Computed values

1. amorphous InGaZnO4, O atom (bonded to 1 In and 3 Zn; to 2 In and 2 Zn without the defect; 2.50 Å from the defect) at an O vacancy holding two H (charge 0; as two H on metals; the missing O was bonded to 1 In and 2 Ga; nearest metals Ga at 2.0 Å, Ga at 2.0 Å, In at 2.4 Å, Zn at 2.9 Å and Zn at 3.0 Å): HSE06 on r2SCAN geometries (remark: such values missed their lab check; a learned potential made the glass) C_Q(¹⁷O) 2.71 MHz